First-principles data

At the r2SCAN level, polar orthorhombic (Pca21) ZrO2 with Ge on 6.25% of the cation sites ((001) layer strained biaxially by -3%, random alloy modelled by a single Zr30Ge2O64 SQS, no domain walls, long axis as 1 and polarization direction as 3, fluorite taken as the nonpolar reference) (remark: not checked against measurements) shows an effective d33 of a film clamped by its substrate, along the film normal of -1.72 pm/V.